amorphous mixed oxide of indium, gallium and zinc in the atomic proportions 3:1:1, O atom (bonded to 2 In and 1 Ga; 2.73 Å from the defect) at an O vacancy with one H 2.7 Å away (charge -1; as H on metal; the missing O was bonded to 4 In; the metals nearest to the vacant site are In at 1.9 Å, In at 2.3 Å, In at 2.6 Å, In at 2.7 Å and In at 2.8 Å)
functional: r2SCAN
remark: not checked against measurements; a learned potential made the glass; it may ionize in a larger cell; metals trap two of the electrons, and in HSE06 such forms are almost never as stable as charge +1; without the cell's charged background, about 0.2 eV higher per unit of positive charge; with the core hole its sign may differ
initial-state chemical shift of the O 1s binding energy from its mean in the defect-free film: 0.00 eV
ΔEB(O 1s, initial state) with respect to the same site in the defect-free cell: 0.27 eV

NH2/NH-terminated β-Si3N4(0001) (6.0 NH2 nm⁻², 6.0 NH nm⁻²), band of the scissor of NH2 bonded to Si (one mode per cell) at the reacting site after the step N-HfCl3* + N2H4 → N-HfCl2(NHNH2)* + HCl (earlier: HfCl4 binds at N-H and loses Cl as HCl), 1.5 nm² surface cell
functional: PBEsol
remark: such values missed their lab check in r2SCAN+rVV10; the product may have lower forms
harmonic frequency: 1512 1/cm

otherwise clean Si0.75Ge0.25(001)-2×1, loss peak (mostly the Si-H stretch of SiH bonded to three Si) in the infrared difference spectrum (after less before, reacting groups only, field normal to the surface, 20 cm-1 line width) of the step Cl* + H* → HCl(g) (at the two atoms of one dimer (Si-Cl and Si-H)), 2.4 nm² cell
functional: r²SCAN+rVV10
remark: the product may have lower forms
harmonic frequency: 2174 1/cm

bare Au(111) surface, ordered monolayer of the amine C6H7N (R-NH2 → RNH2*, R = phenyl), 3.43 molecules/nm², 1 per cell
functional: optB88-vdW on rev-vdW-DF2 geometries
remark: this kind of calculation missed its lab check; such changes were mostly too negative; noisy by about 0.05 eV; without the herringbone reconstruction
work function shift ΔΦ on coating: -1.53 eV